Calculated properties

crystal	system	method	remark	result
dissociation of adsorbed BH3 into adsorbed BH2 and H on (CH3)3CN-precovered Mo(110) (2.9 (CH3)3CN per nm²)	1.75 nm² cell	RPBE//rev-vdW-DF2	the barrier may be too high, as the path starts above the reactants' lowest state; any barrier to entering the layer is left out	energy of the transition state relative to the gas-phase reactant -1.75 eV
bond-breaking step NH3* → NH2* + H* on oxygen-precovered ruthenium (0001), 11.8 O nm⁻²	1.02 nm² cell	rev-vdW-DF2	this method missed its lab check on clean surfaces' barriers; any barrier to entering the layer is left out	energy of the transition state relative to the gas-phase reactant 0.28 eV
reaction Al(CH3CH(CH2)CH3)3* → Al(CH3CH(CH2)CH3)2* + CH3CH(CH2)CH3* on Al-terminated θ-CuAl2(001) precovered with 1.1 acac per nm²	1.83 nm² cell, acac: acetylacetonate	rev-vdW-DF2	this method missed its lab check on clean surfaces' barriers; the barrier may be too high, as the path starts above the reactants' lowest state; the layer rearranges into a higher form than its reference, and a lower one may exist	energy of the transition state relative to the gas-phase reactant -1.05 eV
AlHI2(ads) → AlHI(ads) + I(ads) on CoAl(110) with mixed Al/Co termination	-	optB88-vdW//rev-vdW-DF2	the same calculation in rev-vdW-DF2 missed its lab check; the barrier may be too low, as DFT didn't follow the whole path	energy of the transition state relative to the gas-phase reactant -3.11 eV
reaction Rh(C2H4)2(Cp)* → Rh(C2H4)(Cp)* + C2H4* on Rh(111) precovered with 1.9 (Cp) per nm²	1.57 nm² cell	RPBE//rev-vdW-DF2	any barrier to entering the layer is left out; only an estimate, as no saddle converged	energy of the transition state relative to the gas-phase reactant 1.91 eV
*C2H6 → *C2H5 + *H on C54-TiSi2(111) (Si-terminated)	-	RPBE//rev-vdW-DF2	-	energy of the transition state relative to the gas-phase reactant 1.85 eV
elementary step POF3* → PF3* + O* on PF3-precovered Ir(111) (2.9 PF3/nm²)	1.03 nm² cell	optB88-vdW//rev-vdW-DF2	the same calculation in rev-vdW-DF2 missed its lab check on clean surfaces' barriers; any barrier to entering the layer is left out	energy of the transition state relative to the gas-phase reactant -0.54 eV
SiBr3I(ads) → SiBr2I(ads) + Br(ads) on Si-terminated tetragonal MoSi2(112)	-	rev-vdW-DF2	this method missed its lab check	energy of the transition state relative to the gas-phase reactant -0.91 eV
the reaction Si2H6* → SiH3SiH2* + H* on Si-terminated Mo3Si(110)	-	RPBE//rev-vdW-DF2	the barrier may be too low, as DFT didn't follow the whole path	energy of the transition state relative to the gas-phase reactant -0.61 eV
reaction Si3H8* → SiH3SiH2SiH2* + H* on Si-terminated ZrSi2(021) (axes c < a < b)	-	RPBE//rev-vdW-DF2	-	energy of the transition state relative to the gas-phase reactant 0.60 eV
the reaction AlH3(N(CH3)3)* → AlH2(N(CH3)3)* + H* on Al-terminated RuAl(100) precovered with 14.9 Al per nm²	1.07 nm² cell	rev-vdW-DF2	this method missed its lab check on clean surfaces' barriers; the layer is metastable	energy of the transition state relative to the gas-phase reactant -0.95 eV; energy of the transition state less that on the clean surface, both relative to the gas 0.28 eV
reaction AlH2(Cp)* → AlH2* + (Cp)* on Al-terminated γ-TiAl(110)	-	RPBE//rev-vdW-DF2	-	energy of the transition state relative to the gas-phase reactant -0.63 eV
the reaction Zn(Me-amd)(C2H5)* → Zn(Me-amd)* + C2H5* on Cu(111)	Me-amd: N,N'-dimethylacetamidinate	r2SCAN+rVV10//rev-vdW-DF2	the same calculation in rev-vdW-DF2 missed its lab check; only an estimate, as no saddle converged; a reactant or product has no intact minimum	energy of the transition state relative to the gas-phase reactant -1.50 eV
the reaction AlI* → Al* + I* on Al/Ni-terminated NiAl(110) precovered with 3.2 I per nm²	0.94 nm² cell	RPBE//rev-vdW-DF2	the barrier may be too high, as the path starts above the reactants' lowest state; any barrier to entering the layer is left out; an earlier saddle may be higher	energy of the transition state relative to the gas-phase reactant -0.32 eV
reaction Ir(EtCp)(cod)* → Ir(EtCp)* + cod* on Si-terminated IrSi(011) (axes b < a < c)	cod: 1,5-cyclooctadiene	RPBE//rev-vdW-DF2	the path may rise further; the barrier may be far too high, as the path may not begin at the reactant's lowest pose; only an estimate, as no saddle converged	energy of the transition state relative to the gas-phase reactant 1.13 eV